Calculated properties

## a-SiO<sub>2</sub> with a surface OH coverage of 4.1 per nm², reaction O-[C5H13O2Si]* + HfCp(NMe2)3 → O-Hf(C5H5)(NMe2)2* + [C5H13O2Si]NMe2 (HfCp(NMe2)3 = (cyclopentadienyl)tris(dimethylamido)hafnium) at a full inhibitor layer of trimethoxy(propyl)silane (bound by Si(nPr)(OMe)3 + H* → SiC5H13O2* + CH4O; 2.8 per nm²), less one molecule per cell,, 1.45 nm² cell
rev-vdW-DF2//r²SCAN+rVV10 results
remark: not checked against measurements; an unconfirmed saddle; one patch of a glass that a learned potential made; the slab has a lower form
transition-state energy relative to the separated reactants: 1.79 eV
surface reaction barrier starting from the adsorbed state: 2.64 eV